Within r²SCAN+rVV10, a regular Al-O bond near the interface of SiO2 on the polar faces of Al0.25Ga0.75N (0.1 Å into the amorphous SiO2 from interface 1, the metal face, (0001), of Al0.25Ga0.75N against SiO2, total charge 0, reaction: Al-O + H2O → Al-OH + H-O) (remark: one path at one site in one model; may include a change elsewhere in the stack; not checked against measurements) is found to have an energy of the initial state relative to the neutral site alone and H2O in the gas of -2.50 eV, an energy of the transition state relative to the neutral site alone and H2O in the gas of -0.11 eV and an energy of the final state relative to the neutral site alone and H2O in the gas of -0.26 eV.
The reaction H* + H* → H2(g) (recombinative desorption) at two bonded surface atoms (In-H and P-H) on otherwise clean InP(110) surface (periodic surface cell, 1.47 nm²) was studied in r²SCAN+rVV10, where its zero-point correction to the activation barrier equals -0.09 eV and its zero-point correction to the reaction energy (to the separated products) equals -0.11 eV.
An O atom (bonded to 3 Al at 1.71 to 1.89 Å; 1.8 Å into the amorphous Al2O3 from the interface) in a stack of Ga-terminated GaSb(001)/Al₂O₃ heterostructure was studied in HSE06 ΔSCF (remark: atoms' shifts narrowly missed their lab check; one small model of the interface), where its core-level O 1s binding-energy shift (relative to the mean line inside the amorphous Al2O3) equals -0.97 eV.
Within r²SCAN+rVV10 on rev-vdW-DF2 geometries, an ordered monolayer of the thiol C6HF5S (R-SH → RS* + H*, R = pentafluorophenyl, H* on a surface anion) on bare (001) surface of the monoclinic polymorph of HfO₂ (remark: this kind of calculation missed its lab check; at one density or more, includes a rearrangement of the surface; at one density or more, the reference surface relaxed to a lower form) is found to have a packing density with the lowest energy per molecule (out of 1.9, 2.53 and 3.79) of 1.90 molecules/nm².
the CsCl-type NiAl Σ3 (111)[11̄0] symmetric tilt boundary with Ag replacing Ni (number of solute atoms per unit GB area = 1.76 nm⁻²) was studied in LAK + Landauer transport (remark: the same calculation in r2SCAN missed its lab check on pure metals' clean boundaries; may not be converged), where its specific resistance added to the clean boundary's equals 0.071 fΩ m², its specific resistance equals 0.789 fΩ m², its mean electron reflection probability equals 46.0 % and its Landauer conductance per area equals 0.5829 ×10¹⁵ S/m².
An N atom (in NH2; bonded to 2 H, and to C of the surface; accepting an H bond from O, donating an H bond to O) of reacted NH3 (split into CH5N (with CH3 from the slab, with no bond to the surface) and H (on O)) on α-cristobalite SiO₂(101) with a surface OCH₃ density of 4.9 nm⁻² (adsorbed at an areal density of 0.61/nm²) was studied in PBEsol ΔSCF on r²SCAN+rVV10 geometries (remark: its lab check passed, but had no case like this; other products may be lower), where its core-level N 1s binding energy (from the vacuum level of the adsorbate-free surface, calibrated to one measured line) equals 404.44 eV.
Within RPBE//rev-vdW-DF2, CH3CNCH2 adsorbed on Al/Cu-terminated θ-CuAl2(101) (remark: the same calculation in rev-vdW-DF2 missed its lab check) is found to have a formation energy (against CH4(g), NH3(g) and H2(g)) of 4.53 eV.
Within rev-vdW-DF2, the reaction SiN(CH₃)₂* + H* → HN(CH₃)₂* + Si* on Co/Si-terminated CoSi₂(110) (remark: this method missed its lab check; the saddle is only one stage's, and another may be higher; DFT didn't follow the whole path) is found to have an activation barrier from the separately adsorbed reactants of 1.19 eV.
The band of the rock of CH3 bonded to Pt (mixed with the bend of CH bonded to two C and Pt; 5 modes per cell) at the reacting site after the step Pt(MeCp)Me3 → Pt(MeCp)Me2* + Me* on Ru(0001) + 1/4 ML O (hcp hollows, 2×2) (supercell cross-section 1.0 nm²) was studied in r²SCAN+rVV10 (remark: such values missed their lab check in r2SCAN+rVV10; the product may have lower forms), where its harmonic wavenumber (intensity-weighted mean) equals 830 cm-1 and its harmonic wavenumber with D in place of H equals 618 cm-1.
Within B2GP-PLYP-D3(BJ)//ωB97X-D3(BJ), the gas-phase dissociative ionization e⁻ + Cr(CO)4(PMe3) → Cr(CO)4 + PMe3⁺ + 2 e⁻ (remark: not checked against measurements) is found to have a thermochemical threshold energy at 0 K of 9.99 eV.
P at the Σ7 (321)[-111] symmetric tilt grain boundary in fcc Ir (substituting for Ir, 1.21 solute atoms per nm²) was studied in PBEsol + Landauer transport (remark: the same calculation in r2SCAN missed its lab check on pure metals' clean boundaries; may not be converged), where its specific resistance added to the clean boundary's equals 0.015 fΩ m², its specific resistance equals 0.738 fΩ m², its mean electron reflection probability equals 59.9 % and its Landauer conductance per area equals 0.8109 ×10¹⁵ S/m².
Within LC-ωPBE-D3(BJ)/SMD//B3LYP-D4 with no outer waters, the aqueous conversion of [Cd(C3H4N2)2(H2O)4]²⁺ (octahedral, singlet, ligand bound by 2 ring N, protonated at ring N ×2) to [Cd(C3H4N2)2(H2O)3]²⁺ (trigonal bipyramidal, singlet, ligand bound by 2 ring N, protonated at ring N ×2) (balanced by liquid water; ligand, in any protonation state: pyrazole) (remark: not checked against measurements) is found to have a standard Gibbs energy change at 25 °C of 2.4 kJ/mol.
solid Ho(O2CtBu)3 (chain structure, space group P63/m, an ordered model of a disordered crystal) was studied in rev-vdW-DF2 (remark: the volume may be wrong, to judge by measurements), where its density equals 1.743 g/cm³, its lattice constant a equals 10.295 Å, its lattice constant c equals 9.723 Å and its lowest optical phonon wavenumber at Γ equals 1 cm-1.
Within optB86b-vdW on r²SCAN geometries, lithium diffusing by the vacancy mechanism in OsAl (Pm3̄m) (Os sublattice, paired with V_Os, rich limits at the elemental references or the onset of spontaneous vacancy formation, other compounds not considered) (remark: the same calculation in r2SCAN missed its lab check; an upper bound; diffusion in real samples may be far faster) is found to have an activation energy of diffusion with equilibrium vacancies (Os-rich) of 3.94 eV and an activation energy of diffusion with equilibrium vacancies (Al-rich) of 3.20 eV.
Within r²SCAN+rVV10, polar orthorhombic (Pca21) HfO2 with N on 3.12% of the anion sites and F on 3.12% of the anion sites (stress-free, Hf32O60N2F2 cell) is found to have a mean polar displacement of the anions from their fluorite sites of 0.281 Å.
The reaction F* + H* → HF(g) (recombinative desorption) at neighbouring atoms of two dimers in one row (Ge-F and Sn-H) on otherwise H-passivated Ge(001)-2×1 surface (periodic surface cell, 2.56 nm²) was studied in transition-state theory on rev-vdW-DF2//r²SCAN+rVV10 (remark: r2SCAN+rVV10 missed its lab check on barriers), where its log10 of the rate constant of crossing the barrier in s⁻¹ (300 °C) equals 2.0, its log10 of the rate constant of crossing the barrier in s⁻¹ (400 °C) equals 3.6 and its log10 of the rate constant of crossing the barrier in s⁻¹ (500 °C) equals 4.8.